First-principles data

## free-standing β-Ga2O3 (100) slab (C2/m phase) with 6 cation layers, indexing cell 12.2 × 3.0 × 5.8 Å, surface cell 2×1, H2O coverage per face: 2 per 35 Å²
one-shot HSE06 on r2SCAN+rVV10 orbitals and geometries results
remark: not checked against measurements; sensitive to the arrangement of H; the k-mesh can miss a band edge
electron affinity (EA) from the bulk conduction band minimum, higher-vacuum-level face: 3.15 eV
χ (bulk CBM, lower-E_vac side): 2.75 eV

## amorphous InGaZnO4 cooled from the melt at 270 K/ps, O atom (bonded to 2 In and 1 Ga; 3.86 Å from the defect) at interstitial H (charge -1; as a hydroxyl; nearest metals Zn at 2.3 Å, In at 2.5 Å, In at 2.6 Å, In at 2.7 Å and In at 2.9 Å)
r2SCAN results
remark: not checked against measurements; a learned potential made the glass; metals trap two of the electrons, and in HSE06 such forms are almost never as stable as charge +1; without the cell's charged background, about 0.2 eV higher per unit of positive charge; with the core hole its sign may differ
initial-state ΔBE(O 1s) vs. the O mean in the defect-free film: -0.27 eV
initial-state ΔBE(O 1s) vs. the same atom without the defect: -0.51 eV

## TiN(111) bearing a full monolayer of O on the next N sites, one third of them capped with H, vs. amorphous SiO2 at 4.1 OH/nm², initial uptake of MoCl5 after the inhibitor trimethoxy(propyl)silane (100 Pa; a layer with a one-molecule gap in each cell wherever it stays), at 10 Pa precursor
transition-state theory on rev-vdW-DF2//r2SCAN+rVV10 (no better than guessing on published processes) results
remark: this method missed its lab check on sticking probabilities; first steps on ideal surfaces, not a film's selectivity; one patch of a glass that a learned potential made; the slab has a lower form; this approach missed its lab check on selectivity; uptake on SiO2 may be too low; uptake on oxidised TiN is rough
log₁₀ of the uptake-rate ratio of oxidized TiN to SiO2 at 250 °C: 2.0
log₁₀ of the uptake-rate ratio of oxidized TiN to SiO2 at 400 °C: 2.5
log₁₀ of the uptake-rate ratio of oxidized TiN to SiO2 at 550 °C: 2.8

## hydroxylated α-cristobalite SiO2(101) with 4.9 single silanols per nm², reaction O-SiH(NMe2)2* + O3 → O-Si(NMe2)2(OOOH)* (oxidant's insertion; following O-H* + SiH(NMe2)3 → O-SiH(NMe2)2* + HNMe2; the grafted Si is bonded to one O of the surface), lateral cell area of 1.63 nm²
RPBE//r2SCAN+rVV10 results
remark: not checked against measurements
precursor-state adsorption energy before reaction (negative = bound): -0.05 eV
reaction energy ΔE, separated reactants → product: -2.56 eV
best-site reaction energy, separated reactants to product (best of the sites found): -2.77 eV

## the reaction CH3C(CH2)(O)C(CH)CH2* + O* → CH3C(CH)(O)C(CH)CH2* + OH* on Ru(10-11)
rev-vdW-DF2 results
length of the breaking C-H bond in the transition state: 1.42 Å
H–O distance in the transition state, forming bond: 1.34 Å
absolute value of the transition-state imaginary frequency, frozen slab: 1580 cm⁻¹
total net Bader charge of the adsorbed species in the TS geometry: -1.80 e
zero-point energy correction to the forward activation energy: -0.13 eV

## gaseous AlBr
PBE0-D3(BJ) results
μD: 1.69 D
HOMO level: -6.93 eV
calculated HOMO-LUMO gap: 5.15 eV
ZPVE: 2.2 kJ/mol
standard molar entropy S°_m(298 K): 240 J/(mol K)

## the reaction N2H4* + Br* → NH2NH* + HBr* on Mo(110)
r2SCAN+rVV10//rev-vdW-DF2 results
remark: not checked against measurements
energy change of the surface reaction, each species adsorbed on its own: 1.44 eV

## 4-atom Ta cluster on the Al(111) surface, no chemical reaction with the support
RPBE results
remark: the same calculation in r2SCAN+rVV10 missed its lab check; rests on an intact structure that is metastable against reacting with the surface
energy of the heaped or upright form less the flat-lying form: 0.74 eV